Calculations on rhombohedral LaAu3F12 in R-3c, #167 with r²SCAN yield a minimum Au–F interatomic distance of 1.91 Å and a minimum La–F interatomic distance of 2.43 Å.
Calculations on orthorhombic Mo2RhPt in Pmm2, #25 with r²SCAN yield a minimum Mo–Rh interatomic distance of 2.72 Å, a minimum Mo–Mo interatomic distance of 2.73 Å and a minimum Pt–Pt interatomic distance of 2.73 Å.
With r2SCAN+rVV10, we obtain for tetragonal Fr4PoSe in P4/mmm, #123 a minimum Fr–Se interatomic distance of 3.74 Å and a minimum Fr–Po interatomic distance of 3.92 Å.
With r²SCAN, we obtain for monoclinic NiMn2N2 in C2/m, #12 a minimum Ni–N interatomic distance of 1.84 Å and a minimum Mn–N interatomic distance of 1.92 Å.
With r2SCAN+rVV10, we obtain for Al(NH3)2Br3 in C2/m a minimum N–H interatomic distance of 1.02 Å, a minimum Al–N interatomic distance of 1.97 Å and a minimum Al–Br interatomic distance of 2.47 Å.
With r2SCAN+rVV10, we obtain for Rb2Sn2BiP in P3m1 a minimum Sn–P interatomic distance of 2.73 Å, a minimum Sn–Bi interatomic distance of 2.92 Å, a minimum Rb–P interatomic distance of 3.39 Å and a minimum Rb–Bi interatomic distance of 3.67 Å.
With r2SCAN+rVV10, we obtain for rhombohedral Na3BiCl6 in R-3, #148 a minimum Bi–Cl interatomic distance of 2.71 Å and a minimum Na–Cl interatomic distance of 2.72 Å.
Calculations on tetragonal Hf3Ni4Sb2As2 in I-42m, #121 with r²SCAN yield a minimum Hf–Ni interatomic distance of 2.49 Å, a minimum Ni–Sb interatomic distance of 2.52 Å and a minimum Ni–As interatomic distance of 2.53 Å.
Calculations on Sr2Cr2OSe2F2 in I4/mmm with r²SCAN yield a minimum Cr–O interatomic distance of 2.04 Å, a minimum Sr–F interatomic distance of 2.48 Å and a minimum Cr–Se interatomic distance of 2.75 Å.
Calculations on Ce3Y2ThS6 in C2/m with r²SCAN yield a minimum Y–S interatomic distance of 2.74 Å, a minimum Ce–S interatomic distance of 2.85 Å and a minimum Th–S interatomic distance of 2.85 Å.
Calculations on monoclinic CsRbZnI4 in P21/m, #11 with r2SCAN+rVV10 yield a minimum Zn–I interatomic distance of 2.59 Å, a minimum Rb–I interatomic distance of 3.63 Å and a minimum Cs–I interatomic distance of 3.82 Å.
Calculations on orthorhombic La4CuN2 in Cmcm, #63 with r²SCAN yield a minimum La–N interatomic distance of 2.49 Å and a minimum La–Cu interatomic distance of 2.88 Å.
With r²SCAN, we obtain for CaIrIn4 in Cmcm a minimum Ir–In interatomic distance of 2.68 Å, a minimum In–In interatomic distance of 3.05 Å and a minimum Ca–Ir interatomic distance of 3.27 Å.
Calculations on tetragonal Hf2GaSb3 in P-4m2, #115 with r²SCAN yield a minimum Ga–Sb interatomic distance of 2.76 Å and a minimum Hf–Sb interatomic distance of 2.97 Å.
Calculations on Zr2FeIr3Si4 in P-4m2 with r²SCAN yield a minimum Ir–Si interatomic distance of 2.33 Å, a minimum Fe–Si interatomic distance of 2.37 Å and a minimum Zr–Si interatomic distance of 2.97 Å.
Calculations on orthorhombic Nb14RhGa in Cmmm, #65 with r²SCAN yield a minimum Nb–Rh interatomic distance of 2.77 Å, a minimum Nb–Nb interatomic distance of 2.78 Å and a minimum Nb–Ga interatomic distance of 2.83 Å.
Calculations on monoclinic La8Al2Ge in C2/m, #12 with r²SCAN yield a minimum La–Ge interatomic distance of 3.05 Å and a minimum La–Al interatomic distance of 3.27 Å.
With r²SCAN, we obtain for tetragonal BiSc8S4 in I4/m, #87 a minimum Sc–S interatomic distance of 2.50 Å and a minimum Bi–Sc interatomic distance of 3.16 Å.
Calculations on K6ZnO4 in P63mc with r²SCAN yield a minimum Zn–O interatomic distance of 2.01 Å and a minimum K–O interatomic distance of 2.63 Å.
With r2SCAN+rVV10, we obtain for Ba3PdP4 in Immm a minimum P–P interatomic distance of 2.24 Å, a minimum Pd–P interatomic distance of 2.43 Å and a minimum Ba–P interatomic distance of 3.22 Å.
Calculations on tetragonal WFeNi14 in P4/mmm, #123 with r²SCAN yield a minimum Ni–Ni interatomic distance of 2.46 Å, a minimum Fe–Ni interatomic distance of 2.49 Å and a minimum W–Ni interatomic distance of 2.49 Å.
Calculations on rhombohedral EuRh3Ge7 in R-3c, #167 with r²SCAN yield a minimum Rh–Ge interatomic distance of 2.50 Å and a minimum Eu–Rh interatomic distance of 3.21 Å.
With r²SCAN, we obtain for orthorhombic Sc4PSe3 in Cmmm, #65 a minimum Sc–P interatomic distance of 2.56 Å and a minimum Sc–Se interatomic distance of 2.72 Å.
With r2SCAN+rVV10, we obtain for trigonal CsLaSnI6 in P312, #149 a minimum La–I interatomic distance of 3.17 Å, a minimum Sn–I interatomic distance of 3.17 Å and a minimum Cs–I interatomic distance of 3.77 Å.